Simulation summary

compound & space group & system & theory & d_min(Mn–Mn) [Å] \\
\hline
Fe4MnSi7 & I4/mmm & middle pair & r2SCAN meta-GGA & 2.920 \\
MnCd7As16 & C2, no. 5 & intermediate pair configuration & HSE06 hybrid DFT & 4.692 \\
La3MnRu5Sb6 & P2, no. 3 & widely separated impurity pair & r2SCAN meta-GGA & 6.435 \\